First-principles data

Task: estimate the optB88-vdW//rev-vdW-DF2 result for CH3C(O)CHC(CH2)O* on Co/Si-terminated CoSi(100) with Si* preadsorbed at 15.4 nm⁻² (simulation cell of 1.17 nm² in the surface plane) (remark: the same calculation in rev-vdW-DF2 missed its lab check on clean surfaces; the surface itself rearranges; an adsorbed state may be short-lived).
Answer: formation energy (against CH4(g), H2O(g) and H2(g)) 3.72 eV and change in adsorption energy from the clean surface (positive if weaker) -0.02 eV

Q: What does PBE0-D3(BJ) give for the gas-phase reaction BH2(OtBu) → BH + tBuOH?
A: The magnitude of the transition state's imaginary frequency is 1272 cm-1, the B-H distance in the transition state (breaking bond) is 1.573 Å, the B-O distance in the transition state (breaking bond) is 1.472 Å and the O-H distance in the transition state (forming bond) is 1.057 Å.

Q: What does optB88-vdW//rev-vdW-DF2 give for CH3CH(CH3)N* → CH3C(CH3)N* + H* on Cu(111) (remark: not checked against measurements)?
A: The reaction energy (each species adsorbed separately) is 0.02 eV.

Task: estimate the rev-vdW-DF2 result for BHCl adsorbed on the Co (0001) facet.
Answer: shortest bond from adsorbate B to surface Co 1.92 Å, shortest bond from adsorbate H to surface Co 1.56 Å, B-H bond length within the adsorbate 1.41 Å and B-Cl bond length within the adsorbate 1.76 Å